First-principles data

formula	symmetry	case	theory	remark	result
orthorhombic ordered MoSe0.5Te1.5	Imm2, no. 44	-	DFT (LDA)	-	hole effective mass (harmonic mean over directions) 1.313 m₀
rhombohedral SrBaF2I2	R-3m, no. 166	-	DFT (PBEsol)	-	CBM effective mass 0.73 m₀
trigonal LuYLa2O6	P3m1, no. 156	at 6 GPa	HSE06@PBE	-	calculated E_gap 5.62 eV
ordered GeSe0.5Te0.5	-	2D form	r2SCAN+rVV10	-	ionization energy 4.33 eV
rhombohedral GaInO3	R32, no. 155	-	DFT (LDA)	-	CBM effective mass 0.17 m₀
tetragonal Ga2Mn3V3N2	P-4m2, no. 115	-0.5% biaxial strain in the (110) plane	MACE-MPA-0 (machine-learned potential)	-	E_strained − E_unstrained 0.512 meV per atom; average in-plane stress (σxx + σyy)/2 (tensile > 0) -1.357 GPa
orthorhombic Nb3HfO8	Pmmm, no. 47	-	SevenNet-l3i5 (machine-learned potential)	without LO-TO splitting	ω_max(Γ) 679 cm⁻¹
orthorhombic ordered Zr0.25Ti0.75O2	C222, no. 21	+0.5% uniaxial strain along [010]	GFN1-xTB (tight binding)	-	calculated E_gap 1.73 eV